Simulation summary

* La3Ti4O12 (No. 38): r2SCAN+U nearest-neighbour bond length d(Ti–O) 1.90 Å, nearest-neighbour bond length d(La–O) 2.49 Å
* Mg3Pd2AuGa3 (No. 189): r²SCAN nearest-neighbour bond length d(Pd–Ga) 2.60 Å, nearest-neighbour bond length d(Au–Ga) 2.71 Å, nearest-neighbour bond length d(Mg–Pd) 2.81 Å
* Y6CrO12 (No. 148): r²SCAN nearest-neighbour bond length d(Cr–O) 1.86 Å, nearest-neighbour bond length d(Y–O) 2.17 Å
* TiCuIn2 (No. 123): r²SCAN nearest-neighbour bond length d(Cu–In) 2.90 Å, nearest-neighbour bond length d(Ti–In) 2.90 Å